GGA-PBEsol gives wurtzite germanium carbide (initialized in the wurtzite phase) a volume of 11.9 Å³/atom.
GGA-PBE gives WMoN2 in Pmm2 (-3% biaxial strain in the (100) plane, other dimensions held) a D(E) averaged from about 0.2 eV below to about 0.2 eV above E_F of 0.495 states/eV per atom, an elastic strain energy of 55.09 meV/atom and an average in-plane stress (tensile positive) of -30.89 GPa.
HSE06@PBE predicts that B2NP in R3m has a theoretical lowest direct band-gap energy E_dir of 2.291 eV.
GGA-PBE predicts that Sr3Ti2SnO9 in P4/mmm (-2.4% uniaxial strain along [100]) (remark: doubtful) has a harmonic mean of the directional hole effective masses of 1.181 m_0.